r2SCAN meta-GGA run on fcc Cu Σ3(112)[1-10] symmetrical tilt grain boundary with N solute, one segregated atom for every 0.63 nm² of boundary (remark: only its sign was checked against measurements) finished: Rice-Wang change in the work of separation per solute atom (negative if embrittling) (solute at its most stable site on either fracture surface) = -0.81 eV, change in the work of separation per area (solute at its most stable site on either fracture surface) = -0.21 J/m²